DFT results

With r²SCAN, we obtain for LiAg2Cl6 [P321] (remark: doubtful: it includes the strain energy of another functional's geometry) an E_f of -0.71 eV/atom.